DFT results

With r2SCAN, we obtain for LuYLi6P4 (space group C2/m, monoclinic) a mean distance from the P site to its 10 nearest neighbours of 2.718 Å.